{"formula": "Mn2Fe3Al4", "case": "(10-10) film, about 14 Å thick (on the ordered crystal's own axes), with In for the outermost Al", "xc": "PBEsol", "magnetic moment per atom [μB per atom]": 1.0}